Simulation summary

Calculations on an O atom (neighbours Ga at 1.82 Å (which has 4 O), In at 2.10 Å (5 O), In at 2.13 Å (6 O)) in low-density a-InGaZnO4 (ρ = 4.75 g/cm³) (defect-free, quenched sample 2, 1 eV broadening, energy scale calibrated to ZnO's measured peak) with r2SCAN with a full core hole (remark: such values missed their lab check; a learned potential made the glass) yield a rising-edge energy at 0.25 Mb in the O K-edge absorption spectrum of 531.91 eV, an absorption-weighted mean photon energy ⟨E⟩ at the O K edge from 528 to 548 eV of 538.67 eV, a position of the 1st of 3 absorption peaks at the O K edge of 535.7 eV, an O K-edge NEXAFS peak energy (2nd peak out of 3) of 538.0 eV and an energy position of peak 3 of 3 in the O K-edge absorption spectrum of 546.0 eV.